Simulation summary

- Cu3TaTe4 (space group P-43m, no. 215): r2SCAN+rVV10 D_calc 7.10 g/cm³, decomposition energy (negative if stable) -72 meV/atom, atomisation energy per atom 4.11 eV atom⁻¹
- Cu2CdGeTeSe3 (space group Cm, no. 8), (001) face: band alignment (HSE06, as a correction to r2SCAN+rVV10) (remark: from the mean of two faces 0.3 eV apart) CBM energy above the H⁺/H₂ level at pH 7 (HSE06) -0.31 eV, E(O₂/H₂O) − EV (HSE06, pH 7) -0.13 eV, lesser of the H₂ and O₂ evolution margins in neutral water at the lowest-energy facet with the HSE06 hybrid functional -0.31 eV
- SmN (space group Fm-3m), no spin: DFT-r2SCAN E_form -1.75 eV atom⁻¹ [expt.: SmN (rock salt, Fm-3m): formation enthalpy = -330 kJ/mol]
- Gd8Cr7O24 (space group P-1, no. 2): DFT-r2SCAN average volume per atom 11.4 Å³ per atom
- Hf2MnIr (space group Fm-3m), (211) surface, no spin: DFT-r2SCAN E_vac − EF 3.61 eV
- Cu2ZnSiSeS3 (space group Cm, no. 8): DFT-r2SCAN bulk elastic modulus 84 GPa
- Mg2Co3Ni9P7 (space group P-6, no. 174): DFT-r2SCAN largest local moment 1.31 μ_B, magnetic polarization J 0.00 T, abs((N_↑ − N_↓)/(N_↑ + N_↓)) at EF 0.00 %, energy by which FM order is favored over the best competing order -48 meV per magnetic atom
- tetragonal Gd2Mo3O12: DFT-r2SCAN bulk elastic modulus 62 GPa
- Sr3Pd3AlH12 (space group R-3m, no. 166): DFT-r2SCAN magnetic moment 0.00 μB/atom
- InSbTe3 (space group P321): r2SCAN+rVV10 D_calc 6.13 g/cm³, decomposition energy (negative if stable) 32 meV/atom, atomisation energy per atom 2.83 eV atom⁻¹
- Li3Mg5Ti14Si2O32 (space group P1, no. 1): r2SCAN+U shear modulus G 69 GPa, Young's modulus E 179 GPa
- Y5Se2S5 (space group C2/m, no. 12): DFT-PBEsol magnetic moment 0.00 μB/atom